Computed values

Within r2SCAN+rVV10, GaN in the flat-layer P6_3/mmc-type hexagonal structure (planarity imposed), 16.7% of cation sites occupied by Y (in-plane lattice fixed to that of wurtzite (0001) at +1% biaxial strain, one Ga40Y8N48 special quasirandom structure) is found to have an average volume per cation of 23.89 Å³, a c/a ratio of 1.511 and a mean biaxial stress (tension positive) of -11.2 GPa.
antipolar orthorhombic (Pbca) HfO2 with Sc on 12.5% of the cation sites and compensating vacancies on 3.12% of the O sites (stress-free, one quasi-random Hf28Sc4O62 cell) was studied in r2SCAN+rVV10, where its average volume per cation equals 32.96 Å³.
Gd–Ga co-doped polar o-phase Hf0.5Zr0.5O2 (Pca2_1) with Gd on 3.12% and Ga on 3.12% of cation sites, compensated by vacancies on 1.56% of O sites (stress-free, one SQS (Hf15Zr15GdGaO63), homogeneous switching, polar layers become spacers and spacers become polar) was studied in r2SCAN+rVV10 (remark: 4f levels left out), where its transition-state volume per cation equals 33.67 Å³ and its calculated bandgap energy (at the transition state) equals 4.2 eV.
Within r2SCAN+rVV10, rock salt Al0.75Sc0.25N with Si on 6.25% of the cation sites and compensating vacancies on 2.08% of the cation sites (stress-free, one quasi-random Al32Sc12Si3N48 cell) is found to have an average volume per cation of 18.02 Å³.
Within r2SCAN+rVV10, polar orthorhombic Hf0.5Zr0.5O2 (space group 29) with cation-site Al at 6.25% and compensating O vacancies on 1.56% of the O sublattice (epitaxially strained to the (111) plane of the polar phase at +2% biaxial strain, in its own lowest-energy orientation, single Hf15Zr15Al2O63 SQS) is found to have an average volume per cation of 33.80 Å³ and a mean biaxial stress (tension positive) of 3.4 GPa.
tetragonal (P42/nmc) HfO2 with V on 6.25% of the cation sites and N on 3.12% of the anion sites (stress-free, one quasi-random Hf30V2O62N2 cell) was studied in r2SCAN+rVV10, where its average volume per cation equals 33.02 Å³.
Al-doped monoclinic HfO2 (P21/c) with Al on 12.5% of cation sites and charge-compensating vacancies on 3.12% of O sites (epitaxially strained to the (111) plane of the polar phase at +2% biaxial strain, in its own lowest-energy orientation, single Hf28Al4O62 SQS) was studied in r2SCAN+rVV10 (remark: the monoclinic phase is strongly distorted), where its average volume per cation equals 35.06 Å³ and its mean biaxial stress (tension positive) equals 5.2 GPa.
wurtzite AlN alloyed with In at 4.17% of the cation sites (unstressed, one Al46In2N48 SQS, uniform polarity inversion across the flat-layer hexagonal state) was studied in r2SCAN+rVV10, where its transition-state volume per cation equals 19.93 Å³, its c/a ratio at the saddle point equals 1.293 and its calculated bandgap energy (at the transition state) equals 3.6 eV.
Within r2SCAN+rVV10, wurtzite AlN alloyed with La at 33.3% of the cation sites ((0001) film, biaxial strain ε = -2%, one quasi-random cation arrangement in an Al32La16N48 cell) is found to have an average volume per cation of 26.06 Å³, a c/a ratio of 1.660, a mean u parameter of 0.3758 and a mean biaxial stress (tension positive) of -4.9 GPa.
wurtzite AlN alloyed with Sc at 41.7% of the cation sites (biaxially strained (+2%) (0001) film, single Al28Sc20N48 SQS, coherent polarization reversal through the layered hexagonal phase) was studied in r2SCAN+rVV10, where its transition-state volume per cation equals 21.72 Å³, its c/a ratio at the saddle point equals 1.306 and its calculated bandgap energy (at the transition state) equals 1.6 eV.
Within r2SCAN+rVV10, Gd/Ta co-substituted Pca2₁ Hf0.5Zr0.5O2 (Gd on 6.25% of cation sites, Ta on 6.25% of cation sites) (stress-free, one SQS (Hf14Zr14Gd2Ta2O64), homogeneous switching, polar layers become spacers and spacers become polar) (remark: another path to the same state is lower; 4f levels left out) is found to have a transition-state volume per cation of 36.09 Å³ and a calculated bandgap energy (at the transition state) of 4.6 eV.
Within r2SCAN+rVV10, ZrO2:Si (Pca2₁, Si on 6.25% of cation sites) (zero external stress, single Zr30Si2O64 SQS cell, concerted ferroelectric switching by O migration across the cation layers via Pbcm) is found to have a transition-state volume per cation of 33.16 Å³ and a calculated bandgap energy (at the transition state) of 4.3 eV.
wurtzite Al0.75Sc0.25N doped with Hf (6.25% of cation sites), charge-compensated by cation vacancies (2.08% of cation sites) ((0001) film, biaxial strain ε = +2%, one quasi-random cation arrangement in an Al32Sc12Hf3N48 cell) was studied in r2SCAN+rVV10, where its average volume per cation equals 23.18 Å³, its c/a ratio equals 1.438, its mean u parameter equals 0.4158 and its mean biaxial stress (tension positive) equals 5.6 GPa.
polar orthorhombic (Pca21) Hf0.5Zr0.5O2 with La on 12.5% of the cation sites, Ti on 6.25% of the cation sites and compensating vacancies on 3.12% of the O sites (stress-free, one quasi-random Hf13Zr13La4Ti2O62 cell) was studied in r2SCAN+rVV10, where its average volume per cation equals 34.78 Å³ and its mean polar displacement of the anions from their fluorite sites equals 0.215 angstrom.
Within r2SCAN+rVV10, polar orthorhombic (Pca21) HfO2 (εxx = εyy = 0% referred to the polar phase's (001) plane, this phase's own lowest-energy orientation) is found to have an average volume per cation of 33.10 Å³ and a mean biaxial stress (tension positive) of 0.1 GPa.
wurtzite AlN with 8.33% B on the cation sublattice, the B atoms filling neighboring basal planes in turn (stress-free Al44B4N48 supercell, coherent polarization reversal via the layered hexagonal structure) was studied in r2SCAN+rVV10, where its transition-state volume per cation equals 19.08 Å³, its c/a ratio at the saddle point equals 1.305 and its calculated bandgap energy (at the transition state) equals 3.5 eV.